Simulation summary

## Fm-3m ScS(100) on P-3m1 Ta2C(0001)
r2SCAN+rVV10 results
ideal work of separation: 2.53 J/m²
shortest nearest-neighbor distance across the interface: 2.58 Å
contact potential difference (CPD): -2.31 eV

## cubic lithium fluoride (100) grown on cubic barium sulfide (100)
r2SCAN+rVV10 with HSE06 band edges results
valence-band offset (LiF minus BaS): -4.61 eV
conduction-band offset (LiF minus BaS): 4.18 eV

## cubic magnesium oxide (100) on top of cubic hafnium oxide (110), lattice match 2
r2SCAN+rVV10 results
ideal work of separation: 1.26 J/m²
shortest nearest-neighbor distance across the interface: 1.99 Å
dipole-induced potential shift at the interface: -0.701 eV

## iron(110) in contact with ilmenite-type magnesium titanate (10−14)
r2SCAN+rVV10 with HSE06 band edges results
electron barrier height: 1.06 eV

## In0.875Ga0.125As–In0.25Al0.75As0.625Sb0.375 heterointerface, strained to In0.625Al0.375As (001)
HSE06 with spin–orbit coupling results
conduction-band offset (In0.25Al0.75As0.625Sb0.375 minus In0.875Ga0.125As): 1.12 eV
valence-band offset (In0.875Ga0.125As minus In0.25Al0.75As0.625Sb0.375): 0.0111 eV
calculated band gap Eg of In0.875Ga0.125As: 0.362 eV
calculated band gap Eg of In0.25Al0.75As0.625Sb0.375: 1.49 eV

## hafnium diboride contact to zinc sulfide (110)
r2SCAN with HSE06 band edges results
remark: this method failed a lab check: a barrier's change between two contacts on one III–V crystal; this method failed a lab check: a barrier's change between two nitrides or other such compounds on Si or Ge
electron barrier height: 1.26 eV
hole barrier height: 2.10 eV

## cubic SrN2O6(100) grown on rhombohedral Ba2NF(10-14)
r2SCAN+rVV10 with HSE06 band edges results
valence-band offset (SrN2O6 minus Ba2NF): -4.37 eV
conduction-band offset (SrN2O6 minus Ba2NF): -0.427 eV

## cubic indium monotelluride (100) on top of hexagonal aluminum nitride (10-10)
r2SCAN+rVV10 results
shortest nearest-neighbor distance across the interface: 2.22 Å
dipole-induced potential shift at the interface: 0.229 eV

## hexagonal Ti2AlN(0001) on top of tetragonal gold(I) iodide (001)
r2SCAN+rVV10 results
remark: this method failed a lab check: work of separation
ideal work of separation: 0.248 J/m²

## B6V5 (No. 65)
r2SCAN results
volume: 8.6 Å³ per atom

## Cm AlGa3N4(010) [wurtzite (11-20)] on P63mc GaN(11-20)
r2SCAN+rVV10 with HSE06 band edges results
valence-band offset (AlGa3N4 minus GaN): -0.301 eV
conduction-band offset (AlGa3N4 minus GaN): 0.232 eV
observed: the interface of GaN with Al0.25Ga0.75N: conduction band offset 0.36 eV (in size)

## tellurium trioxide (No. 58)
r2SCAN+rVV10 results
volumetric mass density: 6.25 g cm⁻³
cohesive energy of the solid: 3.73 eV atom⁻¹
observed: TeO3 (R-3c): density 5.07 g/cm³